First-principles data

According to r2SCAN+rVV10, the scandium iridium oxide Sc6IrO12 (R-3) has a volume of 11.2 Å³ per atom.
At the DFT-PBEsol level, BaRh2Sn2 (I4/mmm) shows a volume of 23.4 Å³ per atom.
According to r2SCAN+rVV10, ZnIn3AsSe4 (P1) has a volume of 27.3 Å³ per atom.
According to hybrid DFT (HSE06), LaSb3Se6 (P21/m) has a formation energy of -0.78 eV per atom.
According to DFT (r2SCAN), Pt2Ga3 intermetallic (P-3m1) has a density of 12.15 g/cm³, an energy above competing phases of 21 meV/atom, a cohesive energy of 4.60 eV/atom and a states at Fermi level of 0.25 per eV per atom.
At the DFT-PBEsol level, the (10-12) surface of Mo2Co3Si (P63/mmc) (no spin) shows a surface energy of 3.16 J/m².
At the r2SCAN+rVV10 level, TaW (Cmmm) shows a bulk modulus of 261 GPa.
According to DFT (r2SCAN), the barium strontium bismuth oxide BaSr3Bi2O (I4mm) has a formation energy of -1.74 eV per atom.
According to r2SCAN+rVV10, Sc2GaTe (R-3m) has a bulk modulus of 71 GPa.
At the r2SCANh level, CaCu2V2O8 (P21/c) shows a magnetic moment of 0.00 μB per atom.
According to DFT (r2SCAN), Mn11Ge8 (Pnma) has a largest atomic moment of 3.58 μB, a magnetisation of 1.42 T, a size of the spin polarisation at Fermi level of 11 % and a lead of parallel spins over the best other order of 17 meV per magnetic atom. Measurements on Mn11Ge8 (Pnma) find a saturation moment per atom of 0.029 μB (Mn11Cr8 type, ferromagnetic state above 150 K).
According to TASK, CdSiP2 (I-42d) has a calculated excess of the least direct gap over the band gap in TASK of 0.00 eV.